DFT results

BEEF-vdW predicts that a neutral Mn-on-Ni antisite in MnFe4Co2Ni in I4/mmm (32-atom cell) has a density of states within about 0.4 eV of the Fermi energy of 0.978 states/eV per atom, a spin polarization around the Fermi energy of -16.75 %, a cell spin magnetic moment of 70.59 Bohr magnetons and a largest local magnetic moment (spin contribution) of 2.688 Bohr magnetons.

PBEsol+D3(BJ) gives tetragonal Ba<sub>4</sub>AgIn in P4/mmm a density of states within about 0.4 eV of the Fermi energy of 1.059 states/eV per atom.

HISS predicts that a neutral Ta vacancy (3-fold site) in Ta3GaC2 in P63/mmc (48-atom cell) has a density of states within about 0.4 eV of the Fermi energy of 0.180 states/eV per atom.

HSE gives Ni<sub>Sn</sub> in ζ′-Au<sub>5</sub>Sn (1 in 4) (remark: doubtful: a missing or small moment may come from starting with too little spin, or none) a density of states within about 0.4 eV of the Fermi energy of 0.324 states/eV per atom.